HfInNZr [P-3m1]; HSE; volume per atom: 17.0 Å3/atom
IKPbSe [R3m]; r²SCAN; volume per atom: 36.1 Å3/atom
CrMo3 [Immm], +1% (001) biaxial strain; GGA-PBEsol; volume per atom: 14.5 Å3/atom
TiSHBr [R3m]; DFT-LDA; volume per atom: 14.6 Å3/atom
KRbS5 [Cm], pressurized to 1.5 GPa; r²SCAN; volume per atom: 27.4 Å3/atom
Rb3NbO4 [Imm2]; DFT-LDA; volume per atom: 21.0 Å3/atom
Ag2Cl3K [Immm]; DFT-LDA; volume per atom: 22.9 Å3/atom
La4O9Sr3 [R3]; r²SCAN; volume per atom: 18.7 Å3/atom